Q: What does scalar-relativistic r2SCAN give for a pair of neutral Ne and Cu atoms in vacuum (Cu → Ne (at rest), vs. E_lab, classical scattering on the repulsive part of V(r), lowest state found) (remark: not checked against measurements)?
A: The nuclear stopping cross-section Sn(E) at E = 415 eV is 390 eV Å², the nuclear stopping cross-section Sn(E) at E = 1245 eV is 671 eV Å², the nuclear stopping cross-section Sn(E) at E = 4149 eV is 1060 eV Å² and the nuclear stopping cross-section Sn(E) at E = 12447 eV is 1470 eV Å².

Task: estimate the r2SCAN meta-GGA result for near-interfacial V_O in an amorphous HfO2/Al2O3 bilayer, both layers amorphous (5.5 Å into the amorphous HfO2 from interface 1, total charge +2, reaction: H in the O vacancy + H on a nearby anion → the vacancy + H2) (remark: one path at one site in one model; the reactants have a lower arrangement; not checked against measurements).
Answer: activation barrier in the forward direction 0.17 eV and reaction energy (negative = exothermic) -0.06 eV

Task: estimate the r2SCAN+rVV10 result for a rutile cell of 8 TiO2 formula units in which hafnium replaces 4 of the titanium atoms (one special quasirandom structure, stress-free, monoclinic Cm, axes of the ideal rutile cell ordered a ≤ b) (remark: not checked against measurements; from finite fields, so perhaps 2-3% low).
Answer: clamped-ion permittivity ε∞,a 5.00, relative permittivity at optical frequencies for E ∥ b 5.00 and high-frequency dielectric constant along c 5.84

Task: estimate the r2SCAN+rVV10 result for the reaction Hf* + 4 F* + CH4(g) → Hf vacancy + HfF3(CH3)(g) + HF(g) at a top Hf atom (originally bonded to 6 F) on HfF4(100) surface (surface area of 1.52 nm² per cell) (remark: this method missed its lab check on which materials etch).
Answer: overall ΔE per removed atom 5.93 eV

Q: What does optB88-vdW on rev-vdW-DF2 geometries give for an ordered monolayer of the thiol C18H38S (R-SH → RS* + H*, R = octadecyl, H* on a surface anion) on bare AlN(10-10) (4.32 molecules per nm², 2 per cell) (remark: not checked against measurements)?
A: The grafting energy per molecule from the vapour onto the ungrafted surface (favourable when negative) is -5.07 eV.

Task: estimate the r2SCAN+rVV10//rev-vdW-DF2 result for the reaction Co(tmeda)Cl* → CoCl* + tmeda* on Co/Si-terminated CoSi(100) precovered with 15.4 Si per nm² (1.56 nm² cell, tmeda: tetramethylethylenediamine) (remark: the same calculation in rev-vdW-DF2 missed its lab check on clean surfaces' barriers; the surface itself rearranges; the layer rearranges into a higher form than its reference, and a lower one may exist; an adsorbed state may be short-lived; the saddle has no imaginary mode on a rigid slab; the layer is metastable; a lower path, on which other bonds change too, may exist; DFT didn't follow the whole path; the saddle is mainly another motion than the bond's breaking; the slab's lower magnetic state isn't used).
Answer: reverse Ea relative to isolated adsorbed products 1.09 eV

Q: What does HSE06 ΔSCF on r2SCAN geometries give for interstitial H next to interstitial H in 2H-WS2 (P63/mmc) (2H polytype, at the measured lattice, charge 0, atom: S with 3 W at 2.38 to 2.40 Å, 2.1 Å from the defect) (remark: such values missed their lab check, which had only other elements)?
A: The S 2p binding energy shift with respect to the pristine bulk is 0.07 eV.

Q: What does RPBE give for the Σ17 (334) symmetric tilt GB about [1-10] in CsCl-type IrAl (remark: not checked against measurements)?
A: The grain-boundary energy, γGB is 1.349 J m⁻².

Task: estimate the r2SCAN meta-GGA result for a missing hafnium atom in zircon-type hafnium silicate (overall spin moment 0 μB when the defect charge is -2, 1 μB when it is -3) (remark: one charge is never the lowest (negative U); less sure for a partly filled level).
Answer: mass-weighted displacement ΔQ between charge states -2 and -3 6.96 amu^½ Å and ΔR_max between charge states -2 and -3 0.96 Å

Task: estimate the r2SCAN+rVV10 result for one He atom in amorphous Ga2O3 (at one cell's lowest site, centred 2.3 Å from the nearest atom of the undisturbed glass, closest contact He to O 2.38 Å, at rest) (remark: a learned potential made the glass).
Answer: net Bader charge of the helium atom -0.03 e, greatest distance moved by any atom of the glass 0.11 Å and ΔE_strain of the amorphous host 0.03 eV

Task: estimate the binary-encounter-Bethe (BEB) theory on Hartree-Fock orbitals with an ωB97M-V threshold result for gaseous Zn(allyl)Cl (name: (allyl)chlorozinc) (remark: not checked against measurements).
Answer: electron-impact ionisation rate coefficient for Maxwellian electrons at kT = 2 eV 3.5e-16 m³/s, electron-impact ionisation rate coefficient for Maxwellian electrons at kT = 3 eV 2.7e-15 m³/s, electron-impact ionisation rate coefficient for Maxwellian electrons at kT = 5 eV 1.8e-14 m³/s and electron-impact ionisation rate coefficient for Maxwellian electrons at kT = 10 eV 9e-14 m³/s

Q: What does scalar-relativistic MP2 give for a pair of neutral Pd and Sn atoms in vacuum (lowest electronic state found, unrestricted calculation) (remark: unlike r2SCAN's)?
A: The number of unpaired electrons (nα − nβ) at r = 1.5 Å is 0.00.